* K6OSe2 in P-3m1: LDA calculated VBM–CBM gap 1.46 eV
* ScCu2Ga3 in #191: r2SCAN-L density of states N(E) averaged over approximately E_F ± 0.4 eV 0.306 states/eV per atom
* BaLaCuSe3 in P21/m: HSE06 crystal density 5.426 g/cc, mean distance to the closest neighbouring atom 2.792 Å, a 9.097 Å, cell length b 4.277 Å, c lattice constant 9.294 Å, β (conventional cell) 102.6 deg
* Ta2Pd in I4/mcm: SCAN average volume per atom 17.0 Å³ per atom
* ZrTa3Al2 in #42: PBEsol formation energy from the elements -0.17 eV/atom
* MgZr2In in P4/mmm: r²SCAN density of states N(E) averaged over approximately E_F ± 0.4 eV 0.785 states/eV per atom
* Ru3AsP in P3m1, 1 + 1 superlattice: LDA average volume per atom 14.0 Å³ per atom
* Ta6AlGa in #38, 1/1 superlattice: r²SCAN density of states N(E) averaged over approximately E_F ± 0.4 eV 0.516 states/eV per atom
* tetragonal Pt2Si: HSE06 (remark: doubtful: it includes the strain energy of another functional's geometry) formation energy from the elements -0.86 eV/atom [expt.: formation enthalpy = -213 kJ/mol (298 K)]
* Ti4Fe3Ir in #123: PET-OMat-S (machine-learned potential) average volume per atom 13.5 Å³ per atom
* K2TiCl5 in #123: r²SCAN crystal density 2.159 g/cc, mean distance to the closest neighbouring atom 2.657 Å, a 7.016 Å, c lattice constant 4.741 Å, mean interatomic distance between potassium and its 10 nearest neighbouring atoms 3.447 Å
* HfTiBr6 in #162: rev-vdW-DF2 average volume per atom 29.0 Å³ per atom
* TiTaCN in #12: PBEsol density of states N(E) averaged over approximately E_F ± 0.4 eV 0.362 states/eV per atom
* Co3Ru3Al5Ge in #35, 1/1 superlattice: v2-sregTM density of states N(E) averaged over approximately E_F ± 0.4 eV 0.469 states/eV per atom
* TaTiIr2Rh2Zn2 in P-4m2, 1 + 1 superlattice: r²SCAN crystal density 13.68 g/cc, mean distance to the closest neighbouring atom 2.654 Å, a 4.188 Å, c lattice constant 6.576 Å, mean interatomic distance between tantalum and its 12 nearest neighbouring atoms 2.770 Å, mean interatomic distance between titanium and its 12 nearest neighbouring atoms 2.753 Å
* MnPd4Cu3 in #123: r²SCAN magnetization M 0.59 μB/atom